InGaZnO4 in the amorphous phase, O atom (bonded to 1 In and 2 Ga; 2.97 Å from the defect) at an O vacancy (charge +2; the missing O was bonded to 1 In, 1 Ga and 1 Zn; nearest metals Ga at 2.1 Å, Zn at 2.1 Å, In at 2.5 Å, Ga at 3.0 Å and Zn at 3.4 Å); DFT-r2SCAN (remark: not checked against measurements; a learned potential made the glass; without the cell's charged background, about 0.2 eV higher per unit of positive charge; with the core hole its sign may differ); initial-state O 1s binding-energy shift (relative to its element's mean in the defect-free film) -0.14 eV; initial-state O 1s binding-energy shift (relative to the same atom without the defect) 0.42 eV